At the r²SCAN+SOC level, monoclinic Pt3TaMg2Sb3 [No. 9] shows a spin splitting ΔE_VB of 58 meV, a linear-in-k valence-band spin-splitting parameter of 1.1 eV Å, a CB spin splitting of 18 meV and a spin-splitting parameter α of the conduction band of 0.64 eV Å.